Calculated properties

Calculations on rhombohedral ZrBi2CaO6 (R3) (at p = 6 GPa) with HSE yield a calculated bandgap energy of 4.22 eV.

Calculations on Cs2K2ZnP2 (R-3m) (+0.75% biaxial strain in the (11-20) plane) with HSE yield a calculated bandgap energy of 1.58 eV.

Calculations on tetragonal ZnPbMg2Se4 (I-42m) with HISS+SOC yield a calculated bandgap energy of 1.70 eV.

With GGA-PBEsol, we obtain for KHg2InSe4 (I222) a calculated bandgap energy of 1.25 eV.

Calculations on orthorhombic ZnMgGeO4 (Imma) with WC yield a calculated bandgap energy of 2.21 eV.

With r²SCAN, we obtain for tetragonal NiCoBaAs2 (I-4m2) (in the unit cell of BaCoNiP2) a calculated bandgap energy of 0.00 eV.

Calculations on cubic Co4NbSc (F-43m) ((110) in-plane biaxial strain of +2%) with r²SCAN yield a calculated bandgap energy of 0.00 eV.

Calculations on tetragonal GaPt2Zr2Sb (I-42d) with WC yield a calculated bandgap energy of 1.06 eV.

Calculations on orthorhombic Sn3GeSi2 (Imm2) with HISS (remark: doubtful) yield a calculated bandgap energy of 0.41 eV.

Calculations on monoclinic AlGa3Sb3As (Pm) with r²SCAN yield a calculated bandgap energy of 0.00 eV.

With HSEsol+SOC, we obtain for cubic PdRhAs (F-43m) (in the unit cell of RhNiAs) a calculated bandgap energy of 0.00 eV.

With LDA (VWN), we obtain for AgAuS2 (C2/m) (-1% uniaxial strain along [100]) a calculated bandgap energy of 0.00 eV.